First-principles data

TiSn$_{2}$NbS$_{8}$ (P3m1), point defect Bi$_{Sn}$ (site 2 of 2), on 1 of 6 sublattice sites by LDA (remark: doubtful: it includes the strain energy of another functional's geometry) -> substitutional energy 1.58 eV